Calculated properties

Within r2SCAN meta-GGA, SrPb5Te6 [C2/m, monoclinic] is found to have a d_min(Sr–first shell) of 3.315 Å and a longest center-to-vertex distance in the Sr coordination polyhedron of 3.321 Å.